Simulation summary

crystal	space group	case	theory	ionization potential [eV]
ordered Cd₀.₈Zn₀.₂Te(010) surface	Cm	film thickness 4.5 Å	DFT-HSE06	5.88
Cs₂ZrCl₆(110) surface	Fm3̄m	film thickness 14.6 Å	DFT-PBEsol	7.21